Calculated properties

DFT-r2SCAN run on Pt on W's site in amorphous W2N, mean over sites (remark: not checked against measurements; a learned potential made the glass) finished: substitution energy (against bulk Pt and bulk W) = -0.55 eV
HSE06 on r²SCAN geometries run on amorphous InGaZnO4 of low density (4.75 g/cm³), In atom (bonded to 5 O; 2.76 Å from the defect) at interstitial H (charge +1; as a hydroxyl; nearest metals In at 2.6 Å, In at 2.6 Å, Zn at 2.8 Å, In at 2.8 Å and Zn at 3.0 Å) (remark: such values missed their lab check, which had only other elements; a learned potential made the glass) finished: quadrupole coupling C_Q of ¹¹⁵In = -149 MHz
r²SCAN+rVV10 run on a 5-atom Mo cluster on α-cristobalite SiO2(101) with 4.9 Si-CH3 per nm², lowest heaped or upright form finished: shortest Mo-Mo distance within the cluster = 2.21 Å, shortest distance to a surface H atom = 1.98 Å, net Bader charge on the cluster = 0.32 e, net Hirshfeld spin moment on the cluster = 0.0 μB, adhesion energy against the free cluster frozen in this shape (positive if bound) = 1.77 eV
ωB97M-V//r²SCAN+rVV10 run on Hf(OEt)4 adsorbed on Si(100)-(2×1), with one Cl on each dimer atom, coverage 0.42 per nm², reacted: HfC8H20O4Cl2 (with Cl2 from the surface, on Si) (remark: not checked against measurements; counts from the monomer, though the vapour can be largely dimers; other products may be lower) finished: reactive adsorption energy from the gas (negative if exothermic) = -1.77 eV